Simulation summary

In2Ga3N5 (R3m), neutral Li interstitial, 30-atom cell, from the pure elements
functional: r2SCAN+rVV10
defect formation energy: 0.55 eV

hexagonal PRuSc (P-62m, #189), neutral V_Sc center, 27-atom cell, chemical potentials of the pure elements
functional: LDA
remark: doubtful: it includes the strain energy of another functional's geometry
defect formation energy: 4.08 eV